{"formula": "ordered Sn₀.₅Ge₀.₂₅Si₀.₂₅O₂", "sg": "Cmmm, #65", "case": "-1.5% isotropic strain within the (010) plane", "xc": "PBEsol", "unit-cell parameter a [Å]": 6.267, "b-axis length [Å]": 6.516, "lattice constant c [Å]": 5.931, "density ρ [g/cc]": 6.392, "mean nearest-neighbour (NN) spacing [Å]": 1.841, "shortest O–neighbor distance in the first coordination shell [Å]": 1.758}
{"formula": "SnGe2SiO8", "sg": "C2/m", "case": "+3% biaxial strain in the (001) plane", "xc": "LDA", "unit-cell parameter a [Å]": 8.960, "b-axis length [Å]": 5.998, "lattice constant c [Å]": 4.300, "density ρ [g/cc]": 6.038, "mean nearest-neighbour (NN) spacing [Å]": 1.850, "shortest Sn–neighbor distance in the first coordination shell [Å]": 2.013}
{"formula": "Al₂Cu", "sg": "C2/m, #12", "case": "+0.5% isotropic strain within the (001) plane", "xc": "r2SCAN", "unit-cell parameter a [Å]": 13.88, "b-axis length [Å]": 2.785, "lattice constant c [Å]": 4.620, "density ρ [g/cc]": 4.583, "mean nearest-neighbour (NN) spacing [Å]": 2.615, "shortest Al–neighbor distance in the first coordination shell [Å]": 2.603, "experimental value": "unstrained Al2Cu (khatyrkite, I4/mcm): density = 4.42 g/cm³ (calculated from X-ray cell, natural crystal with minor Zn)"}
{"formula": "Ga5AlN3Sb3", "sg": "Pm", "case": "-1% biaxial strain in the (010) plane", "xc": "PBE", "unit-cell parameter a [Å]": 7.761, "b-axis length [Å]": 3.266, "lattice constant c [Å]": 10.70, "density ρ [g/cc]": 4.833, "mean nearest-neighbour (NN) spacing [Å]": 2.175, "shortest Al–neighbor distance in the first coordination shell [Å]": 1.845}
{"formula": "PbGe", "sg": "I4̄m2, #119", "xc": "PBEsol", "unit-cell parameter a [Å]": 5.602, "lattice constant c [Å]": 3.158, "density ρ [g/cc]": 9.378, "mean nearest-neighbour (NN) spacing [Å]": 2.910, "smallest separation between any lead atom and another atom [Å]": 2.910}
{"formula": "GdFe6Ag2Sn4", "sg": "P6/mmm", "xc": "PBE+U", "unit-cell parameter a [Å]": 5.282, "lattice constant c [Å]": 9.230}
{"formula": "AgCl", "sg": "F-43m", "xc": "PBE", "unit-cell parameter a [Å]": 6.052, "density ρ [g/cc]": 4.295, "mean nearest-neighbour (NN) spacing [Å]": 2.621, "shortest Ag–neighbor distance in the first coordination shell [Å]": 2.621, "longest Ag–neighbour distance in the first coordination sphere [Å]": 2.621, "experimental value": "AgCl (face centered cubic, Fm-3m): density = 5.56 g/cm³"}
{"formula": "B20 nickel monosilicide", "xc": "r2SCAN", "unit-cell parameter a [Å]": 4.465, "density ρ [g/cc]": 6.477, "mean nearest-neighbour (NN) spacing [Å]": 2.334, "experimental value": "NiSi (Pnma): density = 5.927 g/cm³ (X-ray)"}